## baddeleyite (ZrO₂), defect pair of Ga substituting for Zr and Hf substituting for Zr, charge 0, spin 1/2, about C1 symmetry, nucleus: O with 1 Ga at 2.17 Å and 2 Zr at 2.28 to 2.29 Å, with the most spin
HSE06 results
remark: a lower, rearranged state exists
isotropic ¹⁷O hyperfine constant A_iso: -48.2 MHz
uniaxial hyperfine constant b of the oxygen-17 nucleus (A∥ = a + 2b): -129 MHz
¹⁷O quadrupole coupling constant: -14.6 MHz
EFG asymmetry parameter η: 0.26
Voronoi spin population of the atom: 0.892 electrons
N_s↑ − N_s↓ in the atom's PAW sphere: 0.013 electrons

## sapphire (Al₂O₃), Nb substituting for Al, charge +1, spin 1/2, about C1 symmetry, nucleus: O with 3 Al at 1.86 to 1.99 Å and 1 Nb at 2.01 Å, 2.01 Å from the atom with the most spin
HSE06 results
isotropic ¹⁷O hyperfine constant A_iso: -0.68 MHz
uniaxial hyperfine constant b of the oxygen-17 nucleus (A∥ = a + 2b): -7.24 MHz
Voronoi spin population of the atom: 0.060 electrons
p-orbital spin population in the atom's PAW sphere: 0.021 electrons